CTi2 in P-3m1
functional: AM05
DOS within ~0.2 eV of EF: 0.760 states/eV per atom
Fermi velocity averaged over the Fermi surface: 2.452 10⁵ m/s